{"formula": "Mg₄Zn₃O₇", "sg": "No. 160", "xc": "MACE-MPA-0+D3(BJ) (machine-learned potential)", "remark": "without LO-TO splitting", "highest zone-center phonon frequency [cm-1]": 593}
{"formula": "RuWO5", "sg": "C2/c", "xc": "MACE-MPA-0 (machine-learned potential)", "remark": "without LO-TO splitting", "highest zone-center phonon frequency [cm-1]": 872}
{"formula": "Ni4InGa5", "sg": "Cm", "xc": "PET-OMat-S (machine-learned potential)", "remark": "without LO-TO splitting", "highest zone-center phonon frequency [cm-1]": 265}
{"formula": "BaGaO3", "sg": "Pm-3m", "xc": "MACE-MPA-0 (machine-learned potential)", "remark": "without LO-TO splitting", "highest zone-center phonon frequency [cm-1]": 442}
{"formula": "Au₄Pb", "sg": "No. 87", "xc": "PBEsol", "remark": "without LO-TO splitting", "highest zone-center phonon frequency [cm-1]": 153}
{"formula": "CuAlSnSe₄", "sg": "No. 74", "xc": "PET-OMat-S (machine-learned potential)", "remark": "without LO-TO splitting", "highest zone-center phonon frequency [cm-1]": 308}
{"formula": "MnCoHfSi₂", "sg": "No. 119", "xc": "LDA", "remark": "without LO-TO splitting", "highest zone-center phonon frequency [cm-1]": 492}
{"formula": "Zr₄ZnCdC₂", "sg": "No. 187", "xc": "PET-MAD-S 1.6 (machine-learned potential)", "remark": "without LO-TO splitting", "highest zone-center phonon frequency [cm-1]": 537}
{"formula": "Ca₃Au₂Zn₂Sb₄", "sg": "No. 164", "xc": "PET-MAD-S 1.6 (machine-learned potential)", "remark": "without LO-TO splitting", "highest zone-center phonon frequency [cm-1]": 185}
{"formula": "B₂Sc₃N₄P", "sg": "No. 119", "xc": "PET-OMAD-S (machine-learned potential)", "remark": "without LO-TO splitting", "highest zone-center phonon frequency [cm-1]": 795}
{"formula": "Cs₂USe₄", "sg": "No. 139", "xc": "PBEsol", "remark": "without LO-TO splitting", "highest zone-center phonon frequency [cm-1]": 237}
{"formula": "CdHgZnTe₃", "sg": "No. 156", "xc": "PBEsol", "remark": "without LO-TO splitting", "highest zone-center phonon frequency [cm-1]": 178}
{"formula": "Fe₂CdSi", "sg": "No. 123", "xc": "PBEsol", "remark": "without LO-TO splitting", "highest zone-center phonon frequency [cm-1]": 353}
{"formula": "La₂Rh₃Cd", "sg": "No. 166", "xc": "PBEsol", "remark": "without LO-TO splitting", "highest zone-center phonon frequency [cm-1]": 268}
{"formula": "TaNbC₂", "sg": "No. 12", "xc": "PET-OMAD-S (machine-learned potential)", "remark": "without LO-TO splitting", "highest zone-center phonon frequency [cm-1]": 686}
{"formula": "Hg7O3Cl2", "sg": "Pbcm", "case": "+2% biaxial strain in the (001) plane", "xc": "PBEsol", "remark": "without LO-TO splitting", "highest zone-center phonon frequency [cm-1]": 548}